trigonal SnGe2SeTe2 (P3m1) by SCAN+rVV10 -> calculated smallest direct gap 0.491 eV
monoclinic SnGeHgO2Cl2 (Cm) by DD-r2SCANH -> calculated smallest direct gap 3.832 eV
orthorhombic TaAlSi (Fdd2) by optB88-vdW -> density of states within about 0.2 eV of the Fermi level 0.309 states/eV per atom
trigonal InB3P3Sb (P3m1) by DFT-HSE06 -> density of states within about 0.2 eV of the Fermi level 0.120 states/eV per atom, shear modulus (Hill average) 68.82 GPa, Young's modulus (Hill average) 170.5 GPa, elastic constant C11 182.7 GPa, elastic constant C12 75.98 GPa, elastic constant C13 38.89 GPa
orthorhombic Sn2GeSi7 (Imm2) by PET-OMat-S (machine-learned potential) -> elastic Debye temperature 397.8 K
V2AgPd5 (I4/mmm), on the lattice of V2NiPd5 by DFT (LDA) -> density of states within about 0.2 eV of the Fermi level 1.113 states/eV per atom, spin polarisation near the Fermi level 94.19 %, largest spin moment on one atom 1.519 μB
hexagonal CdLaSn (P63/mmc) by DFT-r2SCAN -> resistivity times mean free path, ρλ (along c) 13.51 10⁻¹⁶ Ω m²
Ti4Rh3Au5 (C2/m) by DFT-r2SCAN -> volume 15.8 Å³/atom